Calculations on NiVO(AsO$_4$) (Pnma) with r2SCAN+U yield a magnetic moment of 0.00 μB/atom.
With DFT-r2SCAN, we obtain for InRuO$_4$ (P2$_1$/c) a net moment per magnetic atom with spins free to turn of 0.00 μB.
With DFT-r2SCAN, we obtain for a Nb$_2$Mn$_3$Al(21-30) slab (P6$_3$/mmc) a surface energy of 2.32 J/m2.
With DFT-r2SCAN, we obtain for Ba2Ca3O5 (C2/m) a theoretical band gap of 2.90 eV.